First-principles data

Q: What does transition-state theory on optB88-vdW//r2SCAN+rVV10 give for the reaction Hf(NEtMe)4 → Hf(NEtMe)3* + NEtMe* (Hf(NEtMe)4 = tetrakis(ethylmethylamido)hafnium) at a full inhibitor layer of pyridine (bound by pyridine → C5H4N* + ½ H2; 4.7 per nm²) on clean Cu(111) (1.48 nm² supercell, gas pressure 10 Pa) (remark: not checked against measurements; a surface atom is drawn up, over an unknown barrier; from a constrained structure, not a true saddle; the final products' energy is unknown; with estimated vibrations)?
A: The lg(r_net / s⁻¹) per site, competing pathways excluded, T = 150 °C is -35.1, the lg(r_net / s⁻¹) per site, competing pathways excluded, T = 250 °C is -29.5 and the lg(r_net / s⁻¹) per site, competing pathways excluded, T = 350 °C is -25.7.

Task: estimate the HSE06 result for MoS2 (2H, freestanding monolayer, 2% biaxial compression) with Cl in place of one S atom (remark: such sites, shapes and spins missed their lab check).
Answer: net magnetic moment from spin at q = +1 0.0 μ_B, minimum Cl–Mo distance for defect charge +1 2.43 angstrom, Bader net charge on chlorine in charge state +1 -0.49 e, net magnetic moment from spin at q = 0 1 μ_B, minimum Cl–Mo distance for defect charge 0 2.46 angstrom and Bader net charge on chlorine in charge state 0 -0.53 e

Q: What does HSE06 on r2SCAN geometries give for an O atom (bonded to 2 In and 2 Zn; 3.03 Å from the defect) at interstitial H (charge -1; as a hydroxyl; nearest metals Ga at 2.5 Å, Ga at 2.6 Å, Zn at 2.6 Å, In at 2.7 Å and Ga at 2.8 Å) in amorphous InGaZnO4 (cooled at 270 K/ps) (remark: such values missed their lab check; a learned potential made the glass; it may ionize in a larger cell; metals trap two of the electrons, and in HSE06 such forms are almost never as stable as charge +1; includes a lasting rearrangement of the glass)?
A: The ¹⁷O quadrupolar coupling constant C_Q is -2.51 MHz.

Q: What does scalar-relativistic r2SCAN give for an isolated He⁰–Cd⁰ atom pair (lowest-energy electronic solution found, interaction potential in units of the bare nucleus–nucleus Coulomb energy) (remark: not checked against measurements)?
A: The screening function at r = 0.7 Å is 0.0399, the screening function at r = 0.8 Å is 0.0294, the screening function at r = 0.9 Å is 0.0216, the screening function at r = 1 Å is 0.0159, the screening function at r = 1.1 Å is 0.0116 and the screening function at r = 1.2 Å is 0.00862.

Task: estimate the r²SCAN result for indium(III) phosphide (InP) (space group F-43m, cubic) (uniaxial tension along [100] superimposed on a constant hydrostatic tensile stress of 2 GPa, other stress components relaxed, stress and strain relative to the hydrostatic state).
Answer: lateral strain normal to both the tensile axis and [010] at 1% elongation -0.3 %, lateral strain normal to both the tensile axis and [010] at 2.5% elongation -0.8 %, lateral strain normal to both the tensile axis and [010] at 5% elongation -1.5 %, lateral strain normal to both the tensile axis and [010] at 7.5% elongation -2.2 %, lateral strain normal to both the tensile axis and [010] at 10% elongation -2.8 % and lateral strain normal to both the tensile axis and [010] at 12.5% elongation -3.3 %

Task: estimate the r²SCAN result for an O atom (bonded to 3 Ga; 2.97 Å from the defect) at an O vacancy holding one H (charge -1; as H on metal; the missing O was bonded to 3 Ga; nearest metals Ga at 1.5 Å, Ga at 1.7 Å, Ga at 2.2 Å, Ga at 2.9 Å and Ga at 3.4 Å) in amorphous Ga2O3 (remark: such values missed their lab check; a learned potential made the glass; metals trap two of the electrons, and in HSE06 such forms are almost never as stable as charge +1; includes a lasting rearrangement of the glass).
Answer: ¹⁷O quadrupolar coupling constant C_Q 4.82 MHz and EFG asymmetry parameter η 0.19

Q: What does r²SCAN give for F interstitial in amorphous In-Ga-Zn-O (In:Ga:Zn = 2:1:1) (site of a twofold-coordinated fluoride anion at charge -1, F–Ga and F–In distances of 2.05 and 2.41 Å respectively, Fermi energy at the conduction band edge, with respect to ½F2) (remark: a learned potential made the glass; not checked against measurements; one site in one model)?
A: The formation energy of the defect in the -1 charge state is -2.72 eV.

Q: What does ωB97M-V//ωB97X-D3(BJ) give for the gas-phase dissociative ionization e⁻ + Ru(CO)3(py) → Ru(CO)3⁺ + pyridine + 2 e⁻ (py: pyridine) (remark: not checked against measurements; far from the other functionals)?
A: The 0 K thermochemical threshold energy is 8.69 eV.

Q: What does LDA give for wurtzite GaN with 12.5% Zn and 12.5% Si on the cation sublattice (σ = 0, Ga36Zn6Si6N48 SQS (one configuration), homogeneous P reversal, wurtzite → h-BN-like → inverted wurtzite) (remark: the same calculation in r2SCAN+rVV10 missed its lab check; real films switch at far lower fields)?
A: The homogeneous-switching coercive field from the path's steepest slope, forward is 42.1 MV/cm and the ideal coercive field from the steepest point of the switching energy profile, backward is 42.4 MV/cm.

Task: estimate the LAK result for interstitial O in a heterostructure of monoclinic HfO2(001) between TaN(001) electrodes (2.0 Å from the outermost atomic plane of the electrode at interface 2, 7.5×10¹³ cm⁻²) (remark: one site in one model; not checked against measurements).
Answer: E^f at EF of the metal electrode, vs. O2 molecules -5.82 eV

Task: estimate the transition-state theory on RPBE//r2SCAN+rVV10 result for the reaction Al (adatom) + Ge (top layer) → Al (top layer) + Ge (adatom) (an adatom's exchange into the top layer) on 2×1 reconstruction of the clean Ge(001) surface (surface supercell of 2.56 nm²) (remark: not checked against measurements).
Answer: log₁₀ of the first-order rate constant for barrier crossing at 300 °C, in s⁻¹ 9.3, log₁₀ of the first-order rate constant for barrier crossing at 400 °C, in s⁻¹ 9.8 and log₁₀ of the first-order rate constant for barrier crossing at 500 °C, in s⁻¹ 10.2

Q: What does PBE0-D3(BJ)//ωB97X-D3(BJ) give for the gas-phase dissociative electron attachment e⁻ + ZnMe(SMe) → Zn(SMe)⁻ + CH3 (remark: not checked against measurements)?
A: The 0 K thermochemical threshold energy is 1.41 eV.